Computed values

compound  space group  case  method  remark  result
diamond cubic Si  -  N_{i}-As_{Si} pair, charge +1, spin 1/2, about C1 symmetry, nucleus: Si with 4 Si at 2.36 to 2.45 Å, 5.67 Å from the atom with the most spin  r2SCAN on HSE06 geometries  this charge is never the stable one  Voronoi spin population of the atom 0.066 electrons
cubic RuSi  Pm-3m  site-exchange disorder, long-range order parameter 0.91, where 1 is ordered and 0 random  DFT (PBEsol)  -  atomic RMSD from ideal lattice sites 0.18 Å; largest principal strain against the perfect crystal at equal volume (in any cell, uncertain by up to 2 points) 0.8 %